Simulation summary

Formula	Symmetry	Case	Method	Result
2H-TaS2	-	-	BEEF-vdW	D(E) averaged from about 0.2 eV below to about 0.2 eV above E_F 0.812 states/eV per atom
Mg2NiIr	No. 225	-	HSE06	D(E) averaged from about 0.2 eV below to about 0.2 eV above E_F 0.309 states/eV per atom; Fermi velocity averaged over the Fermi surface 8.589 10⁵ m/s
YPt6Sb	No. 123	-	GGA-PBEsol	D(E) averaged from about 0.2 eV below to about 0.2 eV above E_F 0.417 states/eV per atom; Hill shear modulus 53.50 GPa; E_VRH 147.8 GPa; elastic stiffness constant C11 313.1 GPa; elastic stiffness constant C12 134.4 GPa; elastic stiffness constant C13 175.8 GPa
FeS	No. 194	-	AM05	D(E) averaged from about 0.2 eV below to about 0.2 eV above E_F 1.061 states/eV per atom
SnGe2Pb2	No. 8	-	optPBE-vdW	D(E) averaged from about 0.2 eV below to about 0.2 eV above E_F 0.235 states/eV per atom
LaYGeSe	No. 160	-	LDA	D(E) averaged from about 0.2 eV below to about 0.2 eV above E_F 0.282 states/eV per atom; Fermi velocity averaged over the Fermi surface 4.051 10⁵ m/s
ZrHfRu2	Fm-3m	on the lattice of ZrNbRu2	AM05	D(E) averaged from about 0.2 eV below to about 0.2 eV above E_F 0.224 states/eV per atom; Fermi velocity averaged over the Fermi surface 5.066 10⁵ m/s
Sc2Ni2Ge	No. 71	(010)-plane biaxial strain: +3%	LDA	D(E) averaged from about 0.2 eV below to about 0.2 eV above E_F 0.686 states/eV per atom; energy difference ΔE with respect to the unstrained lattice 18.83 meV atom⁻¹; average in-plane stress (tensile positive) 6.633 GPa